| Formula | Case | Method | Remark | Result |
|---|---|---|---|---|
| cadmium-doped 4H-SiC (P6_3mc) containing 1.3×10²¹ cm⁻³ of substitutional Cd_C (2.78% of that sublattice) | periodic supercell, dopant charge state q = 0, h site next to 4 Si, undoped r2SCAN cell parameters, site point group 3m, SOC not included | HSE06 on r2SCAN geometries | not checked against measurements; another form is close in energy, and other methods may prefer it | calculated mean energy of the lowest majority-spin impurity band in the gap above the valence band edge 1.72 eV; calculated onset of the lowest majority-spin impurity band in the gap relative to E_VBM 1.62 eV; calculated top of the lowest impurity band in the majority-spin channel in the band gap, measured from the valence band maximum 1.81 eV; fractional occupation of the lowest-energy majority-spin impurity band in the gap 100 %; Cd weight of the lowest majority-spin impurity band in the band gap 32 %; Cd-neighbor fraction of the lowest majority-spin IB in the gap 32 % |
| gaseous SiF3(OSiMe3) | name: trifluoro(trimethylsiloxy)silane | G0W0@ωB97X-D3(BJ)//ωB97X-D3(BJ) | - | vertical ionization energy from occupied level 13 (counted from the HOMO, degenerate levels as one) 16.8 eV; vertical ionization energy from occupied level 14 (counted from the HOMO, degenerate levels as one) 18.3 eV; vertical ionization energy from occupied level 15 (counted from the HOMO, degenerate levels as one) 18.6 eV |
| aqueous cleavage of the Si-O bond of Si(C(CH3)3)(OH)2-OSiH3 (a cluster model of a low-k film or a silane's monolayer) by acid hydrolysis with H3O⁺ | 3 extra explicit H2O, [etchant] = 1 M, associative pathway | r2SCAN-D4/SMD//B3LYP-D4 | this method missed its lab check; probably too high, as the hydronium must stay beside the bond | largest free energy barrier at 25 °C measured from the reactants or any preceding minimum 102.9 kJ mol⁻¹; log10 k (Eyring, per bond, k in s⁻¹, 25 °C, 1 M etchant) -5.2 |
| CH3CH2I* on PF3-precovered Ru(0001), 2.9 PF3 nm⁻² | in-plane cell area 1.02 nm² | r2SCAN+rVV10//rev-vdW-DF2 | the same calculation in rev-vdW-DF2 missed its lab check on clean surfaces | adsorption energy E_ads (negative = bound) -1.72 eV; change in adsorption energy relative to the clean surface (positive = weaker binding) -0.08 eV |